* Sr3Al3Si2TaO14 [P321], neutral O interstitial, 46-atom cell, from the pure elements: r2SCAN energy of formation 1.40 eV
* InAl2N3 [P3m1], neutral Al vacancy (site 4 of 4), 48-atom cell, from the pure elements: PBEsol energy of formation 8.18 eV
* Bi2Sb2STe5 [P-1], neutral S(Sb) defect, pure-element reservoirs, 30-atom supercell: PBE+D3(BJ) energy of formation 1.22 eV
* Si3C [R-3m], neutral Si vacancy (next to 4 Si), 32-atom cell, Si-rich: MACE-MPA-0 (machine-learned potential) energy of formation -0.80 eV
* GeBiSbTe4 [R3m], neutral V(Bi) defect, pure-element reservoirs, 28-atom supercell: SevenNet-0 (machine-learned potential) (remark: doubtful: it includes the strain energy of another functional's geometry) energy of formation 1.16 eV
* InAlPSb [Pmm2], neutral V(P) defect, pure-element reservoirs, 32-atom supercell: PBEsol energy of formation 2.51 eV
* BaSrTi2O6 [Cm], neutral O interstitial, 30-atom cell, from the pure elements: PBEsol energy of formation 1.57 eV
* ordered InP0.2As0.8 [Cm], neutral P(In) defect (site 3 of 5), pure-element reservoirs, 30-atom supercell: PBEsol (remark: doubtful) energy of formation 2.02 eV
* ordered Sn0.5Si0.5O2 [Cmmm], neutral Sn(Si) defect, pure-element reservoirs, 24-atom supercell: r2SCAN (remark: doubtful: it includes the strain energy of another functional's geometry) energy of formation 2.97 eV
* ZnAl6SiN8 [Pm], neutral V(Al) defect (site 1 of 4), pure-element reservoirs, 32-atom supercell: PBE energy of formation 8.80 eV
* 9R-zinc sulfide, neutral V(S) defect (site 1 of 3), S-rich case, periodic cell with 24 atoms: LDA energy of formation 4.14 eV
* TiHfCN [R3m], neutral N vacancy, 28-atom cell, from the pure elements: PBEsol energy of formation 3.01 eV
* ordered Ga0.125Al0.875N [Pmm2], neutral H(i) defect, pure-element reservoirs, 32-atom supercell: MACE-MPA-0 (machine-learned potential) energy of formation 1.59 eV
* Si6GeC5 [P31m], neutral H interstitial, 36-atom cell, from the pure elements: MACE-MPA-0+D3(BJ) (machine-learned potential) energy of formation 1.01 eV
* L12 Au3Cu, neutral V(Au) defect, Au-rich case, periodic cell with 32 atoms: r2SCAN energy of formation 0.64 eV
* ScZnInO4 [R3m], neutral V(In) defect, pure-element reservoirs, 28-atom supercell: vdW-DF-C09 (remark: doubtful: it includes the strain energy of another functional's geometry) energy of formation 9.13 eV